Calculated properties

Formula & Symmetry & Theory & Hydrogenic donor binding energy [meV] & Effective Bohr radius of a hydrogenic donor [Å] & Effective static dielectric constant seen by a point charge \\
\hline
Mg₂SeS & R3̄m, #166 & r2SCAN+rVV10 & 23.8 & 19.5 & 15.3 \\